Ca<sub>2</sub>H<sub>2</sub>S<sub>3</sub> (R-3m) | DFT-r2SCAN | volume 20.3 Å³/atom
LaPtP (I41md) | DFT-r2SCAN | net magnetic moment 0.00 μB/atom